Relaxed structures from a DFT study of an O vacancy near the interface of HfO2/SiO2 on Si0.75Ge0.25(001) strained to Si

They can include metastable forms and reference structures, such as a clean host or a free molecule. Learned potentials proposed many of the starting structures, and made any amorphous part.

A reaction's end (Ge22H6Hf33O130Si100), relaxed in HSE06:
291
Lattice="10.8885 0 0 0 10.8885 0 1.0626 -0.3853 38.1647" pbc="T T T"
O 2.843 2.775 0.11
Si 4.049 3.868 0.236
O 8.313 8.149 0.157
Si 9.481 9.278 0.214
Si 1.6 1.755 0.347
Si 2.004 7.078 0.301
Si 4.069 9.408 0.295
Si 7.207 6.995 0.416
Si 7.501 1.813 0.509
Si 9.135 3.579 0.51
Si 0.249 8.152 1.513
Ge 2.831 0.072 1.566
Si 8.52 0.063 1.646
Si 5.678 2.789 1.627
Si 3.075 5.523 1.643
Ge 5.588 8.196 1.642
Ge 0.067 2.768 1.778
Ge 8.304 5.404 1.752
Si 4.298 1.394 2.957
Ge 1.558 4.233 3.002
Si 9.813 6.808 2.973
Si 1.518 9.538 2.986
Ge 7.02 9.633 2.979
Si 4.335 6.821 3.122
Si 9.766 1.307 3.187
Si 6.913 4.109 3.15
Si 5.617 0.062 4.385
Si 8.347 2.733 4.435
Ge 2.933 2.761 4.367
Si 0.204 5.528 4.444
Si 2.914 8.22 4.378
Ge 8.406 8.18 4.356
Si 0.261 -0.025 4.482
Si 5.651 5.494 4.527
Si 1.588 1.393 5.812
Si 6.977 1.391 5.762
Si 4.258 4.131 5.796
Si 9.734 4.118 5.785
Si 1.567 6.878 5.761
Si 7.043 6.855 5.832
Si 9.742 9.543 5.783
Si 4.286 9.572 5.775
Ge 8.359 0.03 7.144
Si 2.97 0.071 7.17
Ge 5.615 2.744 7.153
Si 0.21 2.761 7.165
Ge 2.906 5.511 7.169
Si 8.413 5.498 7.176
Si 5.66 8.222 7.17
Ge 11.072 8.174 7.178
Si 9.738 1.401 8.532
Ge 7.002 4.15 8.549
Ge 1.573 9.598 8.547
Si 4.291 1.4 8.594
Si 1.54 4.136 8.554
Si 9.724 6.826 8.604
Si 4.319 6.852 8.55
Si 7.009 9.564 8.568
Si 11.038 0.035 9.912
Si 5.694 0.062 9.935
Si 2.944 2.827 9.902
Si 5.628 5.498 9.947
Si 8.359 8.209 9.945
Ge 8.365 2.734 9.96
Si 11.099 5.483 9.957
Ge 2.971 8.213 9.963
Si 1.551 1.43 11.134
Si 9.712 4.15 11.296
Si 1.568 6.843 11.332
Si 6.979 6.857 11.289
Si 4.382 9.603 11.296
Si 9.695 9.573 11.345
Si 6.998 1.379 11.402
Si 4.302 4.147 11.359
Ge 2.97 0.158 12.511
Ge 11.068 2.696 12.559
Ge 8.324 5.501 12.697
Si 2.983 5.574 12.712
Si 11.104 8.225 12.675
Si 8.337 0.004 12.786
Si 5.644 2.763 12.765
Ge 5.689 8.226 12.754
Ge 1.583 4.106 13.905
Si 1.645 9.656 13.866
Si 4.279 1.379 14.104
Si 9.753 1.354 14.055
Si 9.736 6.897 14.055
Si 6.95 4.14 14.166
Si 4.236 6.958 14.195
Ge 7.038 9.565 14.348
Si 10.876 5.233 15.187
Si 0.553 0.253 15.283
Si 2.664 2.569 15.301
Si 8.641 2.962 15.317
Si 3.244 8.813 15.344
Si 5.051 10.449 15.397
Si 5.857 5.827 15.457
Si 8.282 7.894 15.623
O 9.769 4.105 15.735
O 1.561 1.452 15.754
O 7.103 6.801 15.851
H 0.714 5.805 16.333
O 8.224 2.2 16.709
O 3.106 3.357 16.651
O 11.179 10.305 16.667
H 5.296 -0.025 16.807
O 2.443 8.686 16.8
O 5.205 5.508 16.916
O 8.936 8.127 17.113
H 10.161 3.356 17.335
O 6.049 3.183 17.657
Si 1.289 9.471 17.653
Si 7.446 2.497 18.108
Si 2.732 3.596 18.208
Si 5.409 4.559 18.195
O 10.152 6.043 18.223
O 10.334 3.35 18.282
O 1.598 4.725 18.384
Si 9.819 7.615 18.383
O 11.216 8.433 18.438
O 2.058 10.438 18.696
Si 10.932 4.747 18.821
O 7.111 1.165 18.946
O 2.481 2.164 18.869
O 4.013 4.266 18.912
H 8.147 3.423 18.976
O 6.335 5.22 19.343
Si 2.019 0.851 19.663
O 8.989 7.796 19.787
O 11.37 1.127 20.06
O 6.603 9.883 20.178
Si 7.38 0.419 20.351
O 10.784 4.767 20.408
O 8.998 0.29 20.531
Si 6.449 5.059 20.948
O 2.905 0.618 20.99
Si 10.282 0.982 21.202
O 7.844 4.446 21.429
Si 9.178 7.966 21.387
Hf 5.949 8.669 21.536
O 5.258 4.129 21.561
O 6.364 6.572 21.556
O 6.934 1.139 21.722
O 3.21 5.723 21.836
O 10.342 8.924 21.758
O 10.014 2.392 22.033
Hf 9.772 4.434 21.995
O 4.071 8.185 22.022
O 9.324 6.54 22.204
O 7.837 8.483 22.243
O 2.85 3.12 22.341
Si 3.882 4.345 22.346
O 1.491 7.645 22.357
O 10.887 0.228 22.51
Si 2.959 7.144 22.547
O 5.329 10.227 22.745
Hf 3.132 1.005 22.903
O 11.299 4.784 23.329
Hf 0.652 9.21 23.306
Hf 7.59 6.562 23.447
O 2.543 9.941 23.425
Hf 6.543 0.798 23.65
O 4.874 1.907 23.734
O 1.557 1.773 23.836
O 3.842 4.576 24.002
O 6.464 4.968 23.988
Hf 10.41 1.505 24.109
O 8.375 1.924 24.121
O 8.869 4.815 24.114
O 5.854 7.57 24.099
O 3.32 7.185 24.216
Hf 1.847 3.779 24.335
Hf 4.394 9.174 24.294
O 11.434 7.8 24.848
Hf 10.423 5.992 24.906
O 8.697 7.375 24.929
O 10.645 10.582 24.912
O 6.202 10.109 25.038
Hf 5.034 5.897 25.134
O 3.699 0.281 25.229
Hf 7.488 3.559 25.152
O 11.004 3.026 25.414
O 1.371 5.444 25.633
O 6.564 1.631 25.67
Hf 4.533 2.15 25.861
O 2.707 2.959 26.044
O 5.576 3.972 26.082
Hf 2.143 7.278 26.18
O 3.698 8.736 26.2
O 6.667 6.259 26.48
O 3.752 5.99 26.664
O 8.602 9.728 26.665
O 9.777 5.969 26.776
Hf 8.289 7.546 26.933
Hf 6.822 10.613 26.893
O 1.45 0.742 27.033
O 7.973 3.722 27.05
O 1.274 9.09 27.045
Hf 10.519 10.393 26.959
Hf 3.01 10.437 27.081
O 9.919 1.424 27.2
Hf 0.926 2.68 27.32
O 4.684 0.867 27.505
O 6.497 8.801 27.721
Hf 6.496 4.887 28.035
O 1.939 6.87 28.235
O 9.964 7.907 28.183
O 7.249 1.109 28.328
O 10.372 3.885 28.359
Hf 8.859 2.469 28.531
O 2.234 3.752 28.477
O 4.901 3.652 28.621
Hf 3.375 5.436 28.651
O 8.008 6.145 28.692
Hf 9.941 5.83 28.91
O 5.21 6.37 29.004
O 2.765 9.687 29.043
O 10.61 10.299 29.037
Hf 0.822 8.479 29.142
Hf 5.587 1.849 29.355
O 0.909 1.843 29.524
Hf 5.765 8.306 29.548
O 7.288 3.439 29.559
O 5.4 10.463 29.813
O 3.722 1.482 30.055
O 11.054 6.907 30.275
O 9.252 1.842 30.422
Hf 2.348 2.943 30.363
O 2.889 5.073 30.535
O 7.375 8.194 30.536
Hf 10.882 0.459 30.745
Hf 3.607 10.342 30.687
O 9.535 4.621 30.915
O 0.891 9.33 31.048
O 4.413 8.458 31.058
O 5.846 2.472 31.4
Hf 7.918 3.214 31.551
O 1.941 0.819 31.764
O 1.057 3.661 31.824
Si 10.577 4.468 32.129
Si 7.711 8.386 32.102
O 3.503 3.36 32.226
O 7.072 4.897 32.248
Hf 11.157 7.837 32.305
O 9.874 0.08 32.443
O 2.397 7.186 32.418
O 9.168 7.823 32.361
O 7.465 9.929 32.489
Hf 2.512 5.16 32.618
Si 4.826 2.573 32.672
O 7.807 1.685 32.793
O 11.238 5.784 32.776
O 6.506 7.566 32.916
O 3.211 9.815 32.862
O 4.249 1.093 33.038
Si 8.406 0.228 33.091
O 4.733 5.928 33.107
Hf 4.057 7.927 33.119
Si 2.741 0.449 33.153
O 9.772 3.561 33.24
Si 6.381 5.917 33.254
O 5.426 3.286 34.01
O 11.187 8.692 34.096
O 1.923 0.764 34.471
O 2.44 5.186 34.581
O 8.259 0.049 34.715
O 7.19 5.825 34.667
Si 9.983 3.411 34.897
O 3.421 7.593 34.977
O 11.509 2.862 35.242
O 8.796 2.479 35.43
O 9.629 4.886 35.439
O 9.266 7.442 35.413
O 3.486 2.512 35.498
Si 5.109 2.771 35.539
Si 10.76 8.118 35.531
Si 1.956 1.935 35.601
Si 8.489 6.04 35.629
Si 2.446 6.435 35.602
Si 7.805 1.222 35.725
O 6.195 1.548 35.673
O 11.83 6.964 35.89
O 5.441 3.764 36.792
O 10.815 9.19 36.781
O 1.869 1.245 37.062
O 2.854 5.874 37.075
O 7.873 5.982 37.129
O 8.116 0.771 37.235
H 5.783 9.599 37.256
H 10.689 3.628 37.354
O 4.012 7.934 37.987
